DFT results

formula & system & theory & remark & result \\
\hline
underdense amorphous InGaZnO$_{4}$ of density 4.75 g/cm³ & Zn atom (bonded to 3 O; 3.03 Å from the defect) at an O vacancy holding one H (charge +1; as H on metal; the missing O was bonded to 3 In; nearest metals In at 2.2 Å, In at 2.2 Å, In at 3.0 Å, Zn at 3.2 Å and In at 3.7 Å) & r2SCAN & such values missed their lab check; a learned potential made the glass & quadrupole coupling C_Q of ⁶⁷Zn 53.6 MHz; field-gradient asymmetry η 0.31 \\
methyl-functionalized amorphous SiO$_{2}$ (model of SiOCH) with 2.8 Si-CH$_{3}$/nm² and 1.4 OH/nm² & pinacolborane adsorbed, 1.45 nm² periodic slab, gas held at 10 Pa & transition-state theory on r²SCAN+rVV10 & not checked against measurements; one patch of a glass that a learned potential made; the slab may have a lower form & log10 of the equilibrium fractional coverage by the intact molecule, ignoring reactions (250 °C) -6.7 \\